| Crystal | Symmetry | Functional | ΔE(VB1–VB2) [eV] |
|---|---|---|---|
| orthorhombic MgAlF$_5$ | Immm | r²SCAN | 0.31 |
| monoclinic Ca$_2$CeThP$_4$ | P2/m | r2SCAN+rVV10 | 0.00 |
| orthorhombic FrLiLa$_2$O$_4$ | Cmcm | r²SCAN | 0.00 |
| K2ThBr6 | P2_1/c | r2SCAN+rVV10 | 0.00 |
| YBO3 | R-3c | r²SCAN | 0.18 |
| LiLaSiO4 | P21/c | r²SCAN | 0.09 |
| NaIn(CO3)2 | R-3 | r²SCAN | 0.00 |
| NaCaScCl6 | P-31c | r2SCAN+rVV10 | 0.02 |
| AcAu3Sc4O12 | Im-3 | r²SCAN | 0.09 |
| monoclinic Ca$_2$YAgSe$_4$ | P2/m | r2SCAN+rVV10 | 0.25 |
| 6H-PbI2 | P3m1 | r2SCAN+rVV10 | 0.08 |
| SmCuOTe | P4/nmm | r²SCAN | 0.00 |
| orthorhombic Ca$_3$MgO$_4$ | Pmmm | r²SCAN | 0.00 |
| Sr5Cr2N7 | P-1 | r²SCAN | 0.75 |
| triclinic C$_2$H$_4$LiNaO$_5$ | P$\bar{1}$ | r2SCAN+rVV10 | 0.00 |
| monoclinic LaNb$_7$O$_{12}$ | P2$_1$/c | r²SCAN | 0.12 |